Computed values

| formula | system | functional | result |
|---|---|---|---|
| the second intermediate in the aqueous oxidation of the Ge-Si bond of GeH(SiH3)F-SiH3 (a cluster model of SiGe) by H2O2 | 3 further explicit waters, etchant at 1 mol/L, multistep oxidation; at this point: with the bond broken and nothing in its place | ωB97M-V/SMD//B3LYP-D4 | IAO atomic charge at the Ge centre 0.08 e; partial charge on the leaving silicon from intrinsic atomic orbital analysis 1.02 e |
| the intermediate in the aqueous cleavage of the Ge-Ge bond of Ge(GeH3)2(OH)-GeH3 (a cluster model of germanium) by HF2⁻ | 3 further explicit waters, etchant at 1 mol/L, direct path with no adduct; at this point: with the bond broken and a new group on the center | ωB97M-V/SMD//B3LYP-D4 | IAO atomic charge at the Ge centre 0.94 e; partial charge on the leaving germanium from intrinsic atomic orbital analysis -0.38 e; Wiberg bond index (WBI) for the new Ge-F bond 0.56 |
| the third transition state in the aqueous cleavage of the Ge-Ge bond of Ge(OH)3-GeH3 (a cluster model of germanium) by OH⁻ | 3 further explicit waters, etchant at 1 mol/L, associative path; at this point: H transfer | ωB97M-V/SMD//B3LYP-D4 | IAO atomic charge at the Ge centre 1.73 e; partial charge on the leaving germanium from intrinsic atomic orbital analysis -0.08 e |
| second transition state in the aqueous oxidation of the Ge-Si bond of Ge(SiH3)F2-SiH3 (a cluster model of SiGe) by H2O2 | 3 further explicit waters, etchant at 1 mol/L, multistep oxidation; at this point: Ge-O forms, O-O breaks and H transfer | ωB97M-V/SMD//B3LYP-D4 | IAO atomic charge at the Ge centre 0.59 e; partial charge on the leaving silicon from intrinsic atomic orbital analysis 1.03 e; Ge-O WBO (bond being formed) 0.17 |
| TS2 for Ge–Si bond cleavage in GeH₂(SiH₃)-SiH₃ (SiGe cluster model) by aqueous NH₂O⁻ | 3 further explicit waters, etchant at 1 mol/L, direct path with no adduct; at this point: Ge-O forms and H transfer | ωB97M-V/SMD//B3LYP-D4 | IAO atomic charge at the Ge centre 0.62 e; partial charge on the leaving silicon from intrinsic atomic orbital analysis 0.02 e; Ge-O WBO (bond being formed) 0.22 |